Within r2SCAN+rVV10, NbTi2CN2 in Immm (remark: doubtful: it includes the strain energy of another functional's geometry) is found to have an enthalpy of formation of -1.48 eV/atom.
the Ta-Nb-Co compound Ta2NbCo9 in P4/mmm (uniaxial strain ∥ [110]: +1.5%, transverse dimensions constant) was studied in SevenNet-0 (machine-learned potential), where its ΔE vs. the undeformed cell equals 2.584 meV per atom and its σ (uniaxial, tension positive) equals 4.428 GPa.